Calculated properties

SrCaHfSnO6 (I-4) by PBE0 (remark: doubtful: it includes the strain energy of another functional's geometry) → formation energy referenced to the I4/m phases of Sr2HfSnO6 and Ca2HfSnO6 1.964 meV/atom